Calculated properties

When a gallium dopant on a tin site (GaSn) in α-SnO (P4/nmm, No. 129) is calculated with HSE06, the spin magnetic moment in the +1 charge state is 0 μB, the spin magnetic moment in the 0 charge state is 1 μB and the spin magnetic moment in the -1 charge state is 0 μB.
When a cadmium–carbon defect pair (CdGa–CN) in wurtzite GaN is calculated with HSE06, the spin magnetic moment in the +2 charge state is 0 μB, the spin magnetic moment in the -1 charge state is 1 μB and the spin magnetic moment in the -2 charge state is 0 μB.